Computed values

1. tetragonal AuCu2Zn [P4/mmm, no. 123]: DFT (r2SCAN) density of states within about 0.2 eV of the Fermi level 0.288 states/eV per atom, mean Fermi velocity 10.55 10⁵ m/s
2. tetragonal BDyPtRh2 [P4/mmm, no. 123]: DFT (r2SCAN) net moment 0.99 μB per atom
3. tetragonal Cu2RhW [P4/mmm, no. 123]: hybrid DFT (HSE06) density of states within about 0.2 eV of the Fermi level 0.771 states/eV per atom, mean Fermi velocity 4.008 10⁵ m/s
4. SrPdCu4 [P-6m2]: hybrid DFT (HSE06) (remark: without LO-TO splitting) top optical phonon 221 cm⁻¹
5. trigonal InPSr [P3m1, no. 156]: BLYP+D3 volume 29.2 Å³ per atom
6. triclinic AlInSeTe3Zn [P1, no. 1]: r²SCAN+SOC volume 30.9 Å³ per atom
7. orthorhombic Ir2NbO8V [Immm, no. 71]: hybrid DFT (HSE06) (remark: doubtful) volume 10.7 Å³ per atom
8. cubic AgAlCl6Rb2 [Fm-3m, no. 225]: DFT-PBEsol mean electronic relative permittivity 3.398, long-wavelength refractive index (mean over directions) 1.843, birefringence (extraordinary less ordinary index) 0.000
9. cubic AlLa3 [Pm-3m, no. 221]: AM05 (remark: doubtful) mean Fermi velocity 3.080 10⁵ m/s
10. AgCo2Al3 [P4/mmm]: DFT (r2SCAN) density of states within about 0.2 eV of the Fermi level 0.474 states/eV per atom
11. tetragonal CuRhZn2 [P4mm, no. 99]: TPSS energy of formation -0.15 eV per atom
12. tetragonal Br4FeLi [I-4, no. 82], same cell size and shape as LiFeCl4: hybrid DFT (HSE06) (remark: doubtful: it relaxed to a cell whose proportions differ from the given one's by over 8%; without LO-TO splitting) top optical phonon 323 cm⁻¹
13. tetragonal Al4C2SSe [I-4, no. 82]: hybrid DFT (HSE06) calculated band gap 2.30 eV
14. rhombohedral Mg5O6Zn [R32, no. 155]: PET-OMat-S (machine-learned potential) volume 11.5 Å³ per atom
15. ScZrAl4 [F-43m]: MACE-MPA-0 (machine-learned potential) volume 18.0 Å³ per atom
16. RhCu2Ga [P4/mmm]: PET-MAD-S 1.6 (machine-learned potential) (remark: without LO-TO splitting) top optical phonon 241 cm⁻¹